Calculated properties

ferroelectric lithium metaniobate by r²SCAN -> hydrostatic piezoelectric coefficient 6.7 pC/N, least principal strain coefficient in a field along the polar axis -0.3 pC/N, largest piezoelectric shear coefficient 85.0 pC/N, largest coupling of a shear thickness vibration 51.9 %